First-principles data

r²SCAN+rVV10 run on Ti6CoCu5 (Cmm2), (010) surface, 19.4 Å film finished: surface energy σ = 2.05 J m⁻²